{"compound": "TaW₂Mo", "space_group": "Immm", "system": "at 16 GPa", "method": "PBEsol", "density of states within about 0.2 eV of the Fermi level [states/eV per atom]": 0.385, "mean Fermi velocity [10⁵ m/s]": 8.221}
{"compound": "B2 RhAl", "space_group": "Pm-3m", "system": "-1% biaxial strain in the (110) plane", "method": "PBEsol", "density of states within about 0.2 eV of the Fermi level [states/eV per atom]": 0.289, "mean Fermi velocity [10⁵ m/s]": 5.447, "energy relative to the unstrained cell [meV/atom]": 3.364, "mean in-plane stress, positive in tension [GPa]": -4.225}
{"compound": "MgPb₂ZnSe₄", "space_group": "P4̄2m", "system": "on the lattice of MgCd2ZnSe4", "method": "LDA", "density of states within about 0.2 eV of the Fermi level [states/eV per atom]": 0.033}
{"compound": "Ti₂GaGe₃", "space_group": "Amm2", "system": "+2.4% biaxial strain in the (001) plane", "method": "AM05", "density of states within about 0.2 eV of the Fermi level [states/eV per atom]": 0.355, "energy relative to the unstrained cell [meV/atom]": 15.79, "mean in-plane stress, positive in tension [GPa]": 6.524}